First-principles data

unsupported 12-cation-layer ZrO2 (011) slab cleaved from the monoclinic P21/c phase, without adsorbed species by one-shot HSE06 on r²SCAN+rVV10 orbitals and geometries (remark: not checked against measurements; the k-mesh can miss a band edge) → mean electron affinity χ of the two faces, referenced to the bulk conduction band minimum 1.70 eV
freestanding (001)-oriented tetragonal HfO2 (P42/nmc) thin film with a thickness of 6 cation layers, hkl in the 3.6 × 3.6 × 5.2 Å cell setting, 2 HF/25 Å² adsorbed on each face by r²SCAN+rVV10 (remark: not checked against measurements; it may have no barrier to the lower form; sensitive to the arrangement of H; only metastable; the k-mesh can miss a band edge) → mean electron affinity χ of the two faces, referenced to the bulk conduction band minimum 2.74 eV
freestanding (210)-oriented brookite (Pbca) TiO2 film 4 cation layers thick, indexing cell: 9.2 × 5.4 × 5.1 Å, adsorbates: none by r²SCAN+rVV10 (remark: not checked against measurements; the k-mesh can miss a band edge) → mean electron affinity χ of the two faces, referenced to the bulk conduction band minimum 4.80 eV
freestanding (100)-oriented tetragonal Hf0.5Zr0.5O2 (P42/nmc) thin film with a thickness of 8 cation layers, indexed using lattice parameters 3.6, 3.6 and 5.2 Å, Hf planes alternating with Zr planes, 3 O-to-NH exchange(s) per 37 Å² on each of the two surfaces by HSE06 on r²SCAN+rVV10 geometries (remark: not checked against measurements; it may have no barrier to the lower form; sensitive to the arrangement of H; only metastable; the k-mesh can miss a band edge) → mean electron affinity χ of the two faces, referenced to the bulk conduction band minimum 0.15 eV